First-principles data

At the HISS level, a substitutional fluorine impurity (F_O) in amorphous InGaZnO$_4$ (O site with d(O–Ga) = 1.89 Å, d(O–Zn) = 2.07, 2.15 Å and d(O–In) = 2.13 Å in the defect-free cell, ε$_F$ at CBM, μ = ½E(F$_2$) and ½E(O$_2$)) (remark: a learned potential made the glass; not checked against measurements; one site in one model) shows an E$_{form}$, charge state +1 of -0.67 eV. According to r2SCAN+rVV10//rev-vdW-DF2, the splitting of SiH$_2$OH* into SiH$_2$* and OH* on the tetragonal MoSi$_2$(112) surface with silicon as the outermost layer (remark: the same calculation in rev-vdW-DF2 missed its lab check) has an energy barrier for the surface reaction from the adsorbed initial state of 0.15 eV. According to r2SCAN ΔSCF, the As$_\text{Si}$-In$_\text{Si}$ complex in Si-I (charge 0, atom: As with 3 Si at 2.39 Å and 1 In at 2.62 Å, part of the defect) (remark: such values missed their lab check; one k-point can split like atoms by about 0.3 eV) has an As 3d core-level shift with respect to As_Si in the +1 charge state of -0.78 eV, an As 3d initial-state CLS vs. As_Si (q = +1) of -0.80 eV and a final-state relaxation contribution to the As 3d BE shift (reference: As on the Si sublattice at charge +1) of 0.02 eV. At the RPBE ΔSCF on r2SCAN+rVV10 geometries level, a C atom (bonded to H, O and 2 C) of intact adsorbed iPrOH on pristine rhodium (111) substrate (at a coverage of 1.01/nm²) shows a C 1s core-level binding energy (CLBE, Fermi-level reference, aligned to one measured peak) of 286.12 eV. According to optB86b-vdW on r2SCAN geometries, Mn migration by the vacancy mechanism in TaC (Fm-3m) (on C's site, paired with a vacancy of C, rich limits set by the pure elements or spontaneous vacancies, ignoring other compounds) (remark: the same calculation in r2SCAN missed its lab check; diffusion in real samples may be far faster) has an activation energy of diffusion with equilibrium vacancies, Ta-rich of 2.00 eV and an activation energy of diffusion with equilibrium vacancies, C-rich of 2.60 eV. According to optB88-vdW//r2SCAN+rVV10, MoO2Br2 adsorbed on a full inhibitor layer of acetic acid (bound by AcOH + OH* → C2H3O2* + H2O; 3.4 per nm²), less one molecule per cell, on amorphous SiO$_2$ with 4.1 OH/nm² (1.45 nm² periodic slab model) (remark: not checked against measurements; one patch of a glass that a learned potential made; the slab has a lower form) has an energy of molecular adsorption, with negative values meaning bound of -0.85 eV. According to r2SCAN, an O atom (bonded to 1 In, 1 Ga and 1 Zn at 1.84 to 2.01 Å) in a-In–Ga–Zn–O with cation ratio In:Ga:Zn = 1:4:1 (quenched structure 1, no defects) (remark: such values missed their lab check; a learned potential made the glass) has a C_Q(¹⁷O) of 5.40 MHz and a quadrupolar asymmetry of 0.27. At the ωB97X-D3(BJ) level, an intermediate minimum on the potential energy surface for the gas-phase ligand exchange NiCl$_2$ + AlH$_3$ → NiHCl + AlH$_2$Cl (spin multiplicity 3, containing both old and new bonds) shows a d(Ni–Cl) for the bond broken by the reaction of 2.50 Å, a Mayer bond index of the Ni-Cl bond that the reaction cleaves of 0.35, a d(Al–H) for the bond broken by the reaction of 1.72 Å, a Mayer bond index of the Al-H bond that the reaction cleaves of 0.57, a separation of the nickel and hydrogen atoms between which the reaction forms a bond of 1.72 Å and a Ni-H MBO (bond formed on reaction) of 0.41.